PBE+D3(BJ) predicts that 2H-tin(IV) sulfide in P3̄m1 (+1% biaxial strain in the (0001) plane) has a volume of 22.8 Å3/atom.